DFT results

According to r2SCAN molecular dynamics, the recoil ejection of HfF from the surface of a-HfO2 with 6.7 OH per nm², modified by swapping OH for F at 5.0 per nm² (outward-normal kick to the whole HfF group incl. shared ligands, 5 Hf-O and 1 F-Hf bonds to the surface, Hf 4.36 Å below the highest atom, 1.19 nm² cell, 0 K, one trajectory, 26.71 eV recoil, departing fragment = kicked atoms plus ligands that stayed on them, minus any that broke away) (remark: may be off, as the trajectory didn't conserve energy well; a learned potential made the glass) has a m_sph of the departing fragment at t = 10.3 fs of 0.00 μB, a m_sph of the departing fragment at t = 20.8 fs of 0.00 μB, a m_sph of the departing fragment at t = 32.8 fs of 0.00 μB, a m_sph of the departing fragment at t = 44.8 fs of 0.00 μB, a m_sph of the departing fragment at t = 58.3 fs of 0.00 μB and a m_sph of the departing fragment at t = 76.3 fs of 0.00 μB.